Computed values

At the scalar-relativistic Hartree-Fock level, a two-atom system of uncharged Zn and Te in free space (lowest state found, referenced to the free atoms) (remark: not checked against measurements) shows an interaction energy (0.7 Å apart) of 741.0 eV, an interaction energy (0.8 Å apart) of 455.4 eV, an interaction energy (0.9 Å apart) of 277.6 eV, an interaction energy (1 Å apart) of 169.8 eV, an interaction energy (1.1 Å apart) of 105.7 eV and an interaction energy (1.2 Å apart) of 67.25 eV. According to scalar-relativistic PBE0, an isolated pair of neutral Sc and Ni atoms (lowest electronic state found, relative to the separate atoms) (remark: not checked against measurements) has an interaction energy (1.8 Å apart) of -1.289 eV. At the scalar-relativistic PBE0 level, a two-atom system of uncharged O and Cs in free space (lowest state found, referenced to the free atoms) (remark: not checked against measurements) shows an interaction energy (1.8 Å apart) of -1.841 eV and an interaction energy (2 Å apart) of -2.821 eV. At the scalar-relativistic LDA level, a two-atom system of uncharged Cd and Os in free space (lowest state found, referenced to the free atoms) (remark: not checked against measurements) shows an interaction energy (0.9 Å apart) of 434.6 eV and an interaction energy (1 Å apart) of 269.5 eV. At the scalar-relativistic ωB97M-V level, a two-atom system of uncharged Al and V in free space (lowest state found, referenced to the free atoms) (remark: not checked against measurements) shows an interaction energy (1 Å apart) of 67.48 eV, an interaction energy (1.1 Å apart) of 42.49 eV, an interaction energy (1.2 Å apart) of 27.27 eV, an interaction energy (1.3 Å apart) of 17.81 eV, an interaction energy (1.4 Å apart) of 11.87 eV and an interaction energy (1.5 Å apart) of 7.886 eV. At the scalar-relativistic CCSD(T) level, an isolated pair of neutral Fe and Ba atoms (lowest electronic state found, relative to the separate atoms) (remark: not checked against measurements) shows an interaction energy (0.4 Å apart) of 4194.2 eV, an interaction energy (0.45 Å apart) of 2984.4 eV, an interaction energy (0.5 Å apart) of 2127.3 eV, an interaction energy (0.6 Å apart) of 1149.7 eV, an interaction energy (0.7 Å apart) of 674.3 eV and an interaction energy (0.8 Å apart) of 407.6 eV. According to scalar-relativistic LDA, a two-atom system of uncharged Li and As in free space (lowest state found, referenced to the free atoms) (remark: not checked against measurements) has an interaction energy (0.35 Å apart) of 571.2 eV, an interaction energy (0.4 Å apart) of 416.3 eV, an interaction energy (0.45 Å apart) of 310.6 eV, an interaction energy (0.5 Å apart) of 234.0 eV, an interaction energy (0.6 Å apart) of 134.3 eV and an interaction energy (0.7 Å apart) of 78.89 eV. According to scalar-relativistic Hartree-Fock, a two-atom system of uncharged Li and Al in free space (lowest state found, referenced to the free atoms) (remark: not checked against measurements) has an interaction energy (0.05 Å apart) of 8104.9 eV, an interaction energy (0.07 Å apart) of 5204.9 eV, an interaction energy (0.1 Å apart) of 3128.0 eV, an interaction energy (0.125 Å apart) of 2207.8 eV, an interaction energy (0.15 Å apart) of 1627.9 eV and an interaction energy (0.2 Å apart) of 973.7 eV. According to scalar-relativistic r²SCAN, a neutral Ne atom interacting with a second neutral Ne atom in vacuum (lowest state found, referenced to the free atoms) (remark: this method missed its lab check on noble gases' repulsion below 80 eV) has an interaction energy (2.4 Å apart) of 0.029 eV and an interaction energy (2.6 Å apart) of 0.002 eV. According to scalar-relativistic Hartree-Fock, a two-atom system of uncharged H and Na in free space (lowest state found, referenced to the free atoms) (remark: not checked against measurements) has an interaction energy (0.25 Å apart) of 182.7 eV, an interaction energy (0.3 Å apart) of 120.8 eV, an interaction energy (0.35 Å apart) of 83.17 eV, an interaction energy (0.4 Å apart) of 59.51 eV, an interaction energy (0.45 Å apart) of 44.19 eV and an interaction energy (0.5 Å apart) of 34.00 eV. According to scalar-relativistic CCSD(T), an isolated pair of neutral Cl and Co atoms (lowest electronic state found, relative to the separate atoms) (remark: not checked against measurements) has an interaction energy (1.8 Å apart) of -2.286 eV. At the scalar-relativistic Hartree-Fock level, a two-atom system of uncharged He and Re in free space (lowest state found, referenced to the free atoms) (remark: not checked against measurements; lacks spin-orbit coupling, which matters here) shows an interaction energy (0.6 Å apart) of 145.9 eV, an interaction energy (0.7 Å apart) of 87.43 eV, an interaction energy (0.8 Å apart) of 54.59 eV, an interaction energy (0.9 Å apart) of 34.96 eV, an interaction energy (1 Å apart) of 22.78 eV and an interaction energy (1.1 Å apart) of 15.15 eV. According to scalar-relativistic PBE0, an isolated pair of neutral W atoms (lowest electronic state found, relative to the separate atoms) (remark: not checked against measurements) has an interaction energy (1 Å apart) of 263.1 eV. At the scalar-relativistic Hartree-Fock level, a two-atom system of uncharged Rh and Pt in free space (lowest state found, referenced to the free atoms) (remark: not checked against measurements) shows an interaction energy (0.4 Å apart) of 7904.4 eV, an interaction energy (0.45 Å apart) of 5481.2 eV, an interaction energy (0.5 Å apart) of 3899.8 eV, an interaction energy (0.6 Å apart) of 2129.5 eV, an interaction energy (0.7 Å apart) of 1225.2 eV and an interaction energy (0.8 Å apart) of 713.7 eV. According to scalar-relativistic Hartree-Fock, a two-atom system of uncharged Br and Cd in free space (lowest state found, referenced to the free atoms) (remark: not checked against measurements) has an interaction energy (1.3 Å apart) of 52.34 eV, an interaction energy (1.4 Å apart) of 34.60 eV, an interaction energy (1.5 Å apart) of 22.73 eV, an interaction energy (1.6 Å apart) of 14.66 eV, an interaction energy (1.8 Å apart) of 5.365 eV and an interaction energy (2 Å apart) of 1.079 eV. At the scalar-relativistic PBE0 level, an isolated pair of neutral Fe and Lu atoms (lowest electronic state found, relative to the separate atoms) (remark: not checked against measurements) shows an interaction energy (0.7 Å apart) of 651.4 eV, an interaction energy (0.8 Å apart) of 358.8 eV, an interaction energy (0.9 Å apart) of 202.9 eV, an interaction energy (1 Å apart) of 117.8 eV, an interaction energy (1.1 Å apart) of 69.26 eV and an interaction energy (1.2 Å apart) of 40.57 eV. At the scalar-relativistic Hartree-Fock level, an isolated pair of neutral Ar and Nb atoms (lowest electronic state found, relative to the separate atoms) (remark: not checked against measurements) shows an interaction energy (2 Å apart) of 3.518 eV, an interaction energy (2.2 Å apart) of 1.660 eV, an interaction energy (2.4 Å apart) of 0.816 eV, an interaction energy (2.6 Å apart) of 0.440 eV and an interaction energy (2.8 Å apart) of 0.268 eV. According to scalar-relativistic r²SCAN, an isolated pair of neutral Rh and La atoms (lowest electronic state found, relative to the separate atoms) (remark: not checked against measurements; r2SCAN's free La atom has a configuration that isn't the lowest in CCSD(T)) has an interaction energy (1.8 Å apart) of -2.959 eV and an interaction energy (2 Å apart) of -5.717 eV. According to scalar-relativistic ωB97M-V, a two-atom system of uncharged Ti and Xe in free space (lowest state found, referenced to the free atoms) (remark: not checked against measurements) has an interaction energy (0.25 Å apart) of 11879.4 eV, an interaction energy (0.3 Å apart) of 7645.0 eV, an interaction energy (0.35 Å apart) of 5169.1 eV, an interaction energy (0.4 Å apart) of 3643.0 eV, an interaction energy (0.45 Å apart) of 2656.5 eV and an interaction energy (0.5 Å apart) of 1963.4 eV. According to scalar-relativistic LDA, a two-atom system of uncharged S and Hg in free space (lowest state found, referenced to the free atoms) (remark: not checked against measurements) has an interaction energy (0.3 Å apart) of 7504.4 eV, an interaction energy (0.35 Å apart) of 5053.4 eV, an interaction energy (0.4 Å apart) of 3513.4 eV, an interaction energy (0.45 Å apart) of 2493.7 eV, an interaction energy (0.5 Å apart) of 1809.2 eV and an interaction energy (0.6 Å apart) of 1016.9 eV. According to scalar-relativistic LDA, a two-atom system of uncharged Ag and Re in free space (lowest state found, referenced to the free atoms) (remark: not checked against measurements) has an interaction energy (0.9 Å apart) of 411.7 eV and an interaction energy (1 Å apart) of 250.8 eV. According to scalar-relativistic CCSD(T), a two-atom system of uncharged Ca and Ta in free space (lowest state found, referenced to the free atoms) (remark: not checked against measurements; lacks spin-orbit coupling, which matters here; less sure, as one determinant describes the pair poorly) has an interaction energy (2.2 Å apart) of 1.531 eV. At the scalar-relativistic r²SCAN level, a two-atom system of uncharged Mg and Cr in free space (lowest state found, referenced to the free atoms) (remark: not checked against measurements) shows an interaction energy (1.6 Å apart) of 6.877 eV, an interaction energy (1.8 Å apart) of 3.475 eV, an interaction energy (2 Å apart) of 1.560 eV, an interaction energy (2.2 Å apart) of 0.477 eV, an interaction energy (2.4 Å apart) of -0.103 eV and an interaction energy (2.6 Å apart) of -0.374 eV. At the scalar-relativistic ωB97M-V level, an isolated pair of neutral Al and Zn atoms (lowest electronic state found, relative to the separate atoms) (remark: not checked against measurements) shows an interaction energy (0.2 Å apart) of 7450.3 eV, an interaction energy (0.25 Å apart) of 4716.9 eV, an interaction energy (0.3 Å apart) of 3082.7 eV, an interaction energy (0.35 Å apart) of 2089.8 eV, an interaction energy (0.4 Å apart) of 1457.6 eV and an interaction energy (0.45 Å apart) of 1044.9 eV. According to scalar-relativistic PBE0, a two-atom system of uncharged Ga and W in free space (lowest state found, referenced to the free atoms) (remark: not checked against measurements; lacks spin-orbit coupling, which matters here) has an interaction energy (1 Å apart) of 170.4 eV, an interaction energy (1.1 Å apart) of 107.8 eV, an interaction energy (1.2 Å apart) of 68.74 eV, an interaction energy (1.3 Å apart) of 44.14 eV, an interaction energy (1.4 Å apart) of 28.45 eV and an interaction energy (1.5 Å apart) of 18.28 eV. At the scalar-relativistic ωB97M-V level, a two-atom system of uncharged Si and Ag in free space (lowest state found, referenced to the free atoms) (remark: not checked against measurements) shows an interaction energy (1.8 Å apart) of 0.983 eV, an interaction energy (2 Å apart) of -0.955 eV and an interaction energy (2.2 Å apart) of -1.685 eV. At the scalar-relativistic MP2 level, a two-atom system of uncharged Zn and Xe in free space (lowest state found, referenced to the free atoms) (remark: not checked against measurements) shows an interaction energy (1.6 Å apart) of 17.26 eV, an interaction energy (1.8 Å apart) of 8.868 eV, an interaction energy (2 Å apart) of 4.821 eV, an interaction energy (2.2 Å apart) of 2.756 eV, an interaction energy (2.4 Å apart) of 1.621 eV and an interaction energy (2.6 Å apart) of 0.957 eV. At the scalar-relativistic MP2 level, a two-atom system of uncharged Ge and Mo in free space (lowest state found, referenced to the free atoms) (remark: not checked against measurements) shows an interaction energy (1 Å apart) of 149.3 eV, an interaction energy (1.1 Å apart) of 96.07 eV, an interaction energy (1.2 Å apart) of 62.14 eV, an interaction energy (1.3 Å apart) of 39.87 eV, an interaction energy (1.4 Å apart) of 24.98 eV and an interaction energy (1.5 Å apart) of 15.13 eV. At the scalar-relativistic r²SCAN level, a two-atom system of uncharged P and Bi in free space (lowest state found, referenced to the free atoms) (remark: not checked against measurements; lacks spin-orbit coupling, which matters here) shows an interaction energy (1 Å apart) of 154.7 eV, an interaction energy (1.1 Å apart) of 101.8 eV, an interaction energy (1.2 Å apart) of 67.79 eV, an interaction energy (1.3 Å apart) of 45.02 eV, an interaction energy (1.4 Å apart) of 29.32 eV and an interaction energy (1.5 Å apart) of 18.34 eV. According to scalar-relativistic LDA, a two-atom system of uncharged Ar and I in free space (lowest state found, referenced to the free atoms) (remark: not checked against measurements) has an interaction energy (0.25 Å apart) of 9842.7 eV, an interaction energy (0.3 Å apart) of 6504.3 eV, an interaction energy (0.35 Å apart) of 4387.1 eV, an interaction energy (0.4 Å apart) of 3081.7 eV, an interaction energy (0.45 Å apart) of 2243.3 eV and an interaction energy (0.5 Å apart) of 1685.0 eV. According to scalar-relativistic MP2, a neutral O atom interacting with a second neutral O atom in vacuum (lowest state found, referenced to the free atoms) (remark: not checked against measurements) has an interaction energy (0.07 Å apart) of 8411.1 eV, an interaction energy (0.1 Å apart) of 5022.1 eV, an interaction energy (0.125 Å apart) of 3523.8 eV, an interaction energy (0.15 Å apart) of 2581.6 eV, an interaction energy (0.2 Å apart) of 1524.0 eV and an interaction energy (0.25 Å apart) of 993.9 eV. At the scalar-relativistic LDA level, a two-atom system of uncharged S and Ar in free space (lowest state found, referenced to the free atoms) (remark: not checked against measurements) shows an interaction energy (0.15 Å apart) of 10208.0 eV, an interaction energy (0.2 Å apart) of 5860.6 eV, an interaction energy (0.25 Å apart) of 3704.0 eV, an interaction energy (0.3 Å apart) of 2546.0 eV, an interaction energy (0.35 Å apart) of 1807.8 eV and an interaction energy (0.4 Å apart) of 1280.5 eV.